DFT (r2SCAN) run on Co2Ga3 [P-3m1] finished: mass density = 8.06 g/cm³, decomposition energy (negative if stable) = 33 meV per atom, atomization energy per atom = 3.76 eV atom⁻¹, DOS(E_F) = 0.62 per eV per atom
DFT (PBE) run on Pt3Li2Cs [P6/mmm, No. 191] finished: mass density = 10.56 g/cm³, decomposition energy (negative if stable) = 138 meV per atom, atomization energy per atom = 3.73 eV atom⁻¹, DOS(E_F) = 0.23 per eV per atom
DFT (r2SCAN) run on NiZrSi [F-43m, No. 216] finished: mass density = 6.08 g/cm³, atomization energy per atom = 5.88 eV atom⁻¹
DFT (r2SCAN) run on HfNF [Pbcm, No. 57] finished: mass density = 9.35 g/cm³, atomization energy per atom = 6.86 eV atom⁻¹